formula; symmetry; case; method; calculated band gap [eV]
orthorhombic RhV; Cmmm; +4.5% biaxial strain in the (100) plane; PBEsol; 0.0